Simulation summary

cubic ScRh₂Al (Fm3̄m), compare: mixture by BEEF-vdW against the same mixture -> BEEF-vdW energy relative to the mixture of competing phases -23 meV/atom
monoclinic Li₇Si₂O₆(AsO₄) (Cm), compare: mixture by BEEF-vdW against the same mixture -> BEEF-vdW energy relative to the mixture of competing phases 21 meV/atom
tetragonal LaYOs₄P₄ (P4/mmm), compare: mixture by BEEF-vdW against the same mixture -> BEEF-vdW energy relative to the mixture of competing phases 59 meV/atom
LiMgBeH5 (P-1), compare: mixture by BEEF-vdW against the same mixture -> BEEF-vdW energy relative to the mixture of competing phases 4 meV/atom
LaBi2 (C2/m), compare: mixture by BEEF-vdW against the same mixture -> BEEF-vdW energy relative to the mixture of competing phases -24 meV/atom
hexagonal Zr₂CAs (P6₃/mmc), compare: mixture by BEEF-vdW against the same mixture -> BEEF-vdW energy relative to the mixture of competing phases 17 meV/atom
tetragonal MnNi₃Be₄ (I4/mmm), compare: mixture by BEEF-vdW against the same mixture -> BEEF-vdW energy relative to the mixture of competing phases 32 meV/atom
tetragonal CsRh₄Zn₂P₂ (P4/mmm), compare: mixture by BEEF-vdW against the same mixture -> BEEF-vdW energy relative to the mixture of competing phases 30 meV/atom
orthorhombic Li₂Tl (Cmcm), compare: mixture by BEEF-vdW against the same mixture -> BEEF-vdW energy relative to the mixture of competing phases -1 meV/atom
Sr2(BN2)(N3) (R-3m), compare: mixture by BEEF-vdW against the same mixture -> BEEF-vdW energy relative to the mixture of competing phases -42 meV/atom
monoclinic Y₄MgSe₃S₄ (Cm), compare: mixture by BEEF-vdW against the same mixture -> BEEF-vdW energy relative to the mixture of competing phases 31 meV/atom
Be2VN3 (Cmc21), compare: mixture by BEEF-vdW against the same mixture -> BEEF-vdW energy relative to the mixture of competing phases 63 meV/atom